Simulation summary

| compound | symmetry | case | functional | remark | result |
|---|---|---|---|---|---|
| SnAu5 | R32 | Zr-for-Sn substitution, 1 out of 4 | HSE06 | - | mean density of states in a window of roughly ±0.4 eV centred on E_F 0.273 states/eV per atom |
| FeCo8S8 | Fm-3m | neutral Co-on-S antisite (5-fold site), 34-atom cell | r2SCAN | doubtful | mean density of states in a window of roughly ±0.4 eV centred on E_F 0.520 states/eV per atom; electron spin polarization in an energy window around E_F -9.06 %; net spin magnetisation per cell 6.753 μ_B; largest local magnetic moment (spin contribution) 2.230 μ_B |
| KIBr | C2/m | - | PBEsol | - | E_form -1.27 eV/atom |
| AlGa2P2Sb | Imm2 | - | PBEsol | - | frequency of the lowest Γ-point optical mode (negative values denote imaginary frequencies) 68.35 1/cm |
| VTi2Se6 | C2/m | two-dimensional crystal, layer number N = 1 | PBEsol+DMFT | - | largest long-lived d-shell local moment in the paramagnetic state 1.121 μ_B; largest instantaneous d-electron local moment 2.036 μ_B; quasiparticle mass enhancement 1.839 |
| ordered In0.8Ga0.2Te0.6Se0.4 | R3m | - | PBEsol | doubtful | mean density of states in a window of roughly ±0.2 eV centred on E_F 0.390 states/eV per atom |
| ordered MoVS3.5Se0.5 | P1 | P-for-S substitution (site 1 of 7), 1 out of 14 | HSE06+D3(BJ) | - | mean density of states in a window of roughly ±0.4 eV centred on E_F 0.226 states/eV per atom |
| tetragonal InAgSe2 | - | - | WC | - | calculated occupied-unoccupied gap 0.020 eV |
| Ga5Rh2 | P-1 | neutral Rh antisite on the Ga site (12-fold site), simulation box of 28 atoms | PBEsol | - | mean density of states in a window of roughly ±0.4 eV centred on E_F 0.283 states/eV per atom |
| SrAgTeF | P4/nmm | Bi substituting for Te, 1 in 8 | RS-DDH | doubtful | net spin magnetisation per cell 1 μ_B |
| Mg5S4Se | I4/mmm | - | PBEsol | - | E_form -1.43 eV/atom |
| LaPt4Ni | P-31m | neutral La vacancy (next to 6 Ni and 12 Pt), 36-atom cell, from the pure elements | r2SCAN | - | E_f 6.04 eV |